First-principles data

crystal, symmetry, theory, formation energy per atom [eV atom⁻¹]
cubic CdO₄Sr₃, Pm3̄m, r2SCANh, -2.50